Calculated properties

Formula & Space group & Method & Vibrational frequency with the highest IR intensity [1/cm] & Integrated intensity of the strongest infrared absorption band [km/mol] & ΣI_IR [km/mol] & Highest LO frequency of the IR-active modes [1/cm] \\
\hline
AgAlSe2 & P42/m & r2SCAN+rVV10 and r2SCAN & 318 & 451 & 713 & 384 \\
Ga$_{2}$BaO$_{4}$ & Cmc2$_{1}$ & r2SCAN meta-GGA & 654 & 487 & 3821 & 834 \\
Mo$_{2}$ULi$_{2}$O$_{10}$ & P$\bar{1}$ & r2SCAN meta-GGA & 742 & 3960 & 13321 & 955 \\
Fe$_{3}$O$_{16}$P$_{2}$ & P$\bar{1}$ & r2SCAN+U+rVV10 and HSE06 & 1092 & 2151 & 9259 & 1601 \\
hexagonal InFeO$_{3}$ & - & r2SCAN+U and HSE06 & 362 & 1527 & 4007 & 661 \\
AuYSe$_{2}$ & Pmn2$_{1}$ & r2SCAN+rVV10 and r2SCAN & 167 & 320 & 1043 & 239 \\
GaBe$_{2}$CuSe$_{4}$ & I$\bar{4}$2m & r2SCAN meta-GGA & 431 & 1619 & 2761 & 537 \\
RbBe$_{2}$BO$_{3}$F$_{2}$ & R$\bar{3}$c & r2SCAN meta-GGA & 1306 & 2035 & 5538 & 1398 \\